Computed values

HSE06 gives a slab cut parallel to the (100) plane of Zr₂ZnIn (~11 Å slab cut parallel to {110} of the tetragonal parent structure, with Sn occupying the outermost In sites) a near-Fermi-level density of states (DOS, window half-width ≈ 0.2 eV) of 0.574 states/eV per atom.
PBEsol+D3(BJ) gives a thortveitite-type Ca₂As₂O₇(110) slab (11.1 Å slab) (remark: doubtful: the cells may differ in a second way, such as a distortion that only some of them made, so their differences needn't come from the stated change) an electron affinity of 2.67 eV.
HSE06 predicts that P-site S (site 3 of 4) in AlB₃P₄ in R3m, no. 160 (1/16 substitution) has a theoretical largest eigenvalue gap in the neighborhood of the Fermi level of 0.323 eV and a theoretical energy gap between occupied and unoccupied states of 0.000 eV.
GGA-PBEsol gives Se-site As (next to 3 Al) in a sheet of InAlSe₃ (x_As = 8.33%) (remark: doubtful) a work function φ of 6.14 eV.
LDA gives a HgZnSSe(010) slab in Pm, no. 6 (6.0 Å slab) (remark: doubtful: it includes the strain energy of another functional's geometry) an E_surf of 0.45 J m⁻².
GGA-PBEsol gives YPd₆Zn₅ in Cmmm, no. 65 a Debye temperature from elastic constants of 298.2 K.
In the lab, bulk Ga2O3 (β, C2/m) shows an optical gap of 4.7 eV (single crystal, (100) face, UV transmission). HISS gives a Ga₂O₃(100) slab in Pbcn, no. 60 (14.7 Å slab) a theoretical VBM–CBM gap of 5.11 eV.
MACE-MPA-0 (machine-learned potential) predicts that Cu-site Sb in Ba₂CuZnO₄ in P4/mmm, no. 123 (1/4 substitution) has a substitutional energy of -0.39 eV.
r²SCAN gives Nb-site Ta (3-fold site) in LiBa₅Nb₄O₁₅ in R3̄m, no. 166 (1/4 substitution) (remark: doubtful) a substitutional energy of -0.59 eV.
r2SCAN+D3(BJ) gives Bi substituting for W (next to 1 S and 5 Se) in TaW3S3Se5 in P1 (1 in 6) a substitutional energy of 5.14 eV.
r2SCAN+D4 gives SrZn2P2 in I4/mmm a heat of formation of -0.74 eV atom⁻¹.
optB88-vdW gives a SrZn(001) slab in Pnma, no. 62 (12.4 Å slab) (remark: doubtful) a near-Fermi-level density of states (DOS, window half-width ≈ 0.2 eV) of 0.923 states/eV per atom.